ZnTe, point defect Ge_Zn, overall spin moment 0 μB when the defect charge is +2, 1 μB when it is +1 | DD-r²SCAN (remark: such barriers missed their lab check, and real ones can be far lower) | Marcus barrier for electron capture in charge state +2: 1.95 eV | classical barrier to hole trapping by the defect in charge state +1, from configuration-coordinate curves: 0.07 eV | Marcus activation energy for hole capture by the defect in charge state +1: 0.04 eV
CH adsorbed on the F-precovered (4.8 nm⁻²), Si-terminated (112) surface of tetragonal WSi2, slab cell with a surface area of 1.24 nm² | r²SCAN+rVV10//rev-vdW-DF2 (remark: the same calculation in rev-vdW-DF2 missed its lab check on clean surfaces) | formation energy referenced to gas-phase CH4 and H2: 0.91 eV
amorphous Al2O3 with 7.2 OH per nm², N atom (in C16H41HfN4; bonded to 2 C and Hf; one of 3 alike) of reacted Hf(NEt2)4 (turned into C16H41HfN4 (with H from the slab, on O)), coverage 0.45 per nm² | PBEsol ΔSCF on r²SCAN+rVV10 geometries (remark: its lab check passed, but had no case like this; one small patch, and a learned potential made the glass; the surface is metastable, as it has a lower form; other products may be lower) | BE(N 1s) relative to E_vac of the surface prior to adsorption (single-line experimental calibration): 402.41 eV
Be substituting for Ru in amorphous Ru72B28, site-averaged | PBEsol on r²SCAN geometries (remark: the same calculation in r2SCAN missed its lab check; a learned potential made the glass; sites were chosen for an easy hop of the host's atom) | ΔQ relative to Ru self-diffusion (ΔEm − Eb, vacancy mechanism, Eb > 0 for attraction): -0.12 eV
one additional Ni atom in an amorphous SiOₓ network with x = 1.75, Fermi energy at midgap | PBEsol on r²SCAN geometries (remark: not checked against measurements; the glass is a bond-switching model) | equilibrium charge state: 0.00 e
loss of one H atom from adsorbed PH2 to the Rh(100) surface, leaving PH* and H* | harmonic transition-state theory on r²SCAN+rVV10//rev-vdW-DF2 (remark: the same calculation in rev-vdW-DF2 missed its lab check on barriers; the saddle is mainly another motion than the bond's breaking) | log10 k_fwd (s⁻¹) at 200 °C: 12.4 | log10 k_fwd (s⁻¹) at 300 °C: 12.4 | log10 k_fwd (s⁻¹) at 400 °C: 12.4 | log10 of the backward rate constant in site⁻¹ s⁻¹ at 300 °C and unit coverages: -2.2
GeSe (amorphous), reaction Ge-Se + NH3 → Ge-NH2 + H-Se of one molecule with one Ge-Se bond, one representative reaction site, 2.4 Å bond, target Ge linked to 2 Se and 2 Ge, leaving-group Se linked to 2 Ge at 96° to that bond | rev-vdW-DF2 on r²SCAN+rVV10 geometries (remark: the same calculation in r2SCAN+rVV10 missed its lab check on reaction energies; a learned potential made the glass; other bonds change too; the attacked bond doesn't fully break) | overall reaction energy from the free gas molecule and guest-free glass to the product (negative if downhill): 1.09 eV
P-InS/ZrSe2 with GaSe-type InS above ZrSe2, AbC BccB stacking, sites labeled bottom to top, uppercase for anions and lowercase for cations, strained to the same lattice parameter | optB86b-vdW (remark: not checked against measurements; sensitive to the choice of valence shells) | energy relative to AbC AbbA stacking: 20.50 meV per unit cell | vertical separation between the closest atomic planes of neighboring layers: 3.082 Å
reaction Zr(CH3)Cp2Cl* → ZrCp2Cl* + CH3* on Al-terminated D023-ZrAl3(110) | r²SCAN+rVV10//rev-vdW-DF2 (remark: this method puts whole depositions too far uphill) | surface reaction energy ΔE, each adsorbate in its own cell: -0.55 eV
the gas-phase abstraction Ta(CH3O)5 + H → Ta(CH3O)4(HCHO) + H2 | r²SCAN-D4//ωB97X-D3(BJ) (remark: the same calculation in ωB97M-V missed its lab check on transition metals' reaction enthalpies) | molar reaction enthalpy ΔrH at T = 298 K: -59.0 kJ mol⁻¹
rearranged, otherwise bare β-Si3N4(0001) slab with H adatoms at an areal density of 2.7 nm⁻², removal of one surface atom as NH3(g), 1.50 nm² slab cell | r²SCAN+rVV10 (remark: not checked against measurements; an upper bound) | minimum removal energy over the sites sampled, any ligands coming from the surface: 6.82 eV
SiO2 layer on Si(001) (model no. 2), Si dangling bond (backed by three Si, a model of the Pb1 centre) with added F near the interface, Si side of interface 2, d = 1.1 Å | r²SCAN (remark: one site in one model; the site was built around H, so may be tight; a lower structure may be missing; not checked against measurements) | binding energy of F relative to a free F atom (positive if bound), charge state 0 before and after binding: 5.57 eV | Eb vs. free F atom (EF = EV of Si, positive if bound): 5.57 eV | E_bind (isolated F atom reference, EF = EV + Eg/2 of Si, > 0 if bound): 5.57 eV | energy gained on binding a free fluorine atom when the Fermi level lies at the conduction band minimum of silicon: 5.57 eV